Q: What does HSE06 hybrid DFT give for Cu2CrTi3(PO4)6 [R3]?
A: The calculated VBM–CBM gap is 0.00 eV.

Q: What does r2SCAN meta-GGA give for LiBiBO3 [P-1, No. 2]?
A: The calculated VBM–CBM gap is 1.15 eV.